DFT results

At the WC level, Fe3Co2PdNi6 (space group Pmm2) (remark: doubtful: it includes the strain energy of another functional's geometry) shows a formation energy of -0.06 eV per atom. According to GGA-PBEsol, HfW3O8 (space group C222) has a formation energy of -2.23 eV per atom. At the rSCAN level, GaTi6N (space group R-3) (remark: doubtful: it includes the strain energy of another functional's geometry) shows a formation energy of -0.69 eV per atom. At the PET-OMat-S (machine-learned potential) level, Si2Ge3 (space group R3m) shows a formation energy of 0.02 eV per atom. At the GGA-PBEsol level, AlK3P2 (space group C2/c) shows a formation energy of -0.30 eV per atom. According to GGA-PBEsol, HfSrTeO6 (space group P312) has a formation energy of -2.49 eV per atom. According to LAK, magnesium zirconium trioxide (space group R-3c) (remark: doubtful: it includes the strain energy of another functional's geometry) has a formation energy of -3.36 eV per atom. At the GGA-PBEsol level, Hf3Mn2Ag (space group P4/mmm) shows a formation energy of -0.17 eV per atom. At the HSE level, Ni7Hf (space group P-6m2) (remark: doubtful: the cell isn't fully relaxed) shows a formation energy of -0.14 eV per atom. According to LAK, Na6BaP (space group R-3m) (remark: doubtful: it includes the strain energy of another functional's geometry) has a formation energy of -0.11 eV per atom. According to r²SCAN, Bi2Rb6SC4O16 (space group Fd-3) has a formation energy of -1.58 eV per atom. At the BLYP level, Sr3BiO6 (space group R-3) shows a formation energy of -2.23 eV per atom. According to HSE, ordered Sr0.75Ca0.25ZrO3 (space group P-42m) has a formation energy of -3.44 eV per atom. According to MACE-MPA-0 (machine-learned potential), Co4TaSc3 (space group P4/mmm) has a formation energy of -0.32 eV per atom. According to HSE, Sc2SbTe (space group Pmmn) has a formation energy of -1.27 eV per atom. According to GGA-PBEsol, MgCu4P2 (space group R-3m) has a formation energy of -0.20 eV per atom. According to r2SCAN+rVV10, Sn2SiSSe5 (space group P3m1) has a formation energy of -0.39 eV per atom. At the r²SCAN level, Cu2ZnGeTe4 (space group I-42m) shows a formation energy of -0.24 eV per atom. According to GGA-PBEsol, NbTiLaO6 (space group P-31c) has a formation energy of -3.16 eV per atom. According to MACE-MPA-0 (machine-learned potential), BaSbAsO6 (space group P312) has a formation energy of -1.99 eV per atom. At the DFT-LDA level, B2 RuV (space group Pm-3m) (CsCl-type input structure) shows a formation energy of -0.19 eV per atom. At the r²SCAN level, Ru6NbSi5 (space group Cmmm) shows a formation energy of -0.57 eV per atom. At the r2SCAN+rVV10 level, PtRh4Ti5 (space group P4/mmm) shows a formation energy of -0.82 eV per atom. According to RPA@r2SCAN, SnPbSeTe (space group Amm2) has a formation energy of -0.43 eV per atom. At the SCAN+rVV10 level, FeMoV6 (space group P4/mmm) shows a formation energy of -0.09 eV per atom. At the GGA-PBEsol level, Pd6CoSi7 (space group P4/mmm) shows a formation energy of -0.37 eV per atom. According to WC, ordered In0.4Ga0.6As0.8Sb0.2 (space group R3m) (remark: doubtful: it includes the strain energy of another functional's geometry) has a formation energy of -0.21 eV per atom. At the PET-OMat-S (machine-learned potential) level, CoPt12Re3 (space group P4/mmm) shows a formation energy of 0.04 eV per atom. According to HSE, CoPtPdTe6 (space group P312) (remark: doubtful: it includes the strain energy of another functional's geometry) has a formation energy of -0.39 eV per atom. According to MACE-MPA-0 (machine-learned potential), Mn3B (space group I-42m) has a formation energy of -0.34 eV per atom. According to r²SCAN, Zn2BeTe3 (space group Cmc2_1) has a formation energy of -0.52 eV per atom. According to r²SCAN, Bi2STeH2 (space group P-3m1) has a formation energy of 0.16 eV per atom.